Q: What does HSE06 hybrid DFT give for Co replacing Ag in sodium silver oxide (NaAgO) in Cmme (1/8 substitution) (remark: doubtful: it includes the strain energy of another functional's geometry)?
A: The substitutional energy is -1.18 eV.

Q: What does DFT (PBEsol) give for the (001) surface plane of tantalum rhodium phosphide (TaRhP) in Pnma (slab thickness = 10.7 Å)?
A: The DOS within ~0.2 eV of EF is 0.810 states/eV per atom.

Q: What does r2SCAN meta-GGA give for CaPdRuGe2 in I-4m2?
A: The DOS within ~0.4 eV of EF is 0.374 states/eV per atom.

Task: estimate the r2SCAN meta-GGA result for the (010) surface plane of Ag₄Al₃ intermetallic in Cm (slab thickness = 5.9 Å).
Answer: mean nearest-neighbour distance 2.652 Å, vertical distance between the film's topmost and bottommost nuclei 4.615 Å and shortest nearest-neighbor distance 2.623 Å